{"compound": "bare Ru(0001)", "system": "reaction [C3H8N]* + Hf(NMe2)4 → NMe2* + [C3H8N]Hf(NMe2)3* (Hf(NMe2)4 = tetrakis(dimethylamido)hafnium) at a full inhibitor layer of trimethylamine (bound by NMe3 → C3H8N* + ½ H2; 3.2 per nm²), 1.57 nm² cell", "method": "r2SCAN+rVV10", "remark": "not checked against measurements", "energy of the adsorbed products relative to the separated reactants [eV]": 0.61}
{"compound": "reaction MoH2(EtCp)* → MoH2* + (EtCp)* on Mo(110)", "method": "rev-vdW-DF2", "remark": "this method puts whole depositions too far uphill", "reaction energy at infinite separation of the adsorbed species [eV]": 0.08}
{"compound": "SiOCH model surface of methylated a-SiO2 (2.8 Si-CH3/nm², 1.4 OH/nm²)", "system": "reaction [C2H3O2]* + Hf(NMe2)4 → NMe2* + [C2H3O2]Hf(NMe2)3 (Hf(NMe2)4 = tetrakis(dimethylamido)hafnium) at a full inhibitor layer of acetic acid (bound by AcOH + OH* → C2H3O2* + H2O; 0.7 per nm²), 1.45 nm² supercell", "method": "rev-vdW-DF2//r2SCAN+rVV10", "remark": "not checked against measurements; one patch of a glass that a learned potential made; the by-product is still bonded; the slab may have a lower form", "energy change on going from the separated reactants to an intermediate that retains the by-product [eV]": -0.46}
{"compound": "Si0.5Ge0.5(100)(2×1) with one Cl per dimer atom", "system": "etch step (*Si)GeCl3 + *Si-Cl → *Si-*Si + GeCl4(g), where the two that stay were already bonded before the step (GeCl4 leaving, with a neighbour's Cl; once the site has reacted with 2 Cl2), initial Ge site coordination: 3 Cl at 2.17/2.17/2.17 Å + 1 Si at 2.52 Å, A_cell = 1.22 nm²", "method": "rev-vdW-DF2//r2SCAN+rVV10", "remark": "r2SCAN+rVV10 missed its lab check on desorption; includes the strain of a crowded layer; one random arrangement of the alloy", "reaction energy including product desorption [eV]": 0.21, "energy change on desorption of the gaseous product [eV]": 0.34}
{"compound": "amorphous WO3 with 4.1 OH/nm² (model of the native oxide on W)", "system": "reaction MoCl5 → MoCl4* + Cl* at a full inhibitor layer of butanethiol (bound by BuSH + OH* → C4H9S* + H2O; 4.1 per nm²), 1.46 nm² supercell", "method": "HSE06-D3(BJ)//r2SCAN+rVV10", "remark": "not checked against measurements; one patch of a glass that a learned potential made", "energy of the adsorbed products relative to the separated reactants [eV]": -1.28}
{"compound": "the reaction chain-C6* → CCCCC* + C* on Ir(111)", "system": "chain-C6: a chain of bare carbon atoms", "method": "rev-vdW-DF2", "remark": "not checked against measurements", "reaction energy at infinite separation of the adsorbed species [eV]": -0.01}
{"compound": "loss of one F atom from adsorbed SiFI3 to the surface, forming SiI3* and F*, on Si-terminated MoSi2(112) in the tetragonal phase", "method": "RPBE//rev-vdW-DF2", "remark": "not checked against measurements; an adsorbate has partly split", "reaction energy at infinite separation of the adsorbed species [eV]": -0.49}
{"compound": "surface reaction CH3CH2C(O)CCHCHCH* + O* ⟶ CH3CH2C(O)CCHCHC* + OH* on the Co(0001) slab", "method": "rev-vdW-DF2", "remark": "not checked against measurements", "reaction energy at infinite separation of the adsorbed species [eV]": 0.21}